First-principles data

DFT-LDA predicts that farringtonite Mg3P2O8 (space group P21/c) has a calculated bandgap of 4.91 eV.